Calculated properties

* zincblende gallium nitride (110), 7.9 Å film: PBEsol+D3 ionization potential (IP) 5.71 eV; vs experiment: GaN (P63mc): ionisation energy 7.5 eV (p-type; sum of electron affinity and band gap)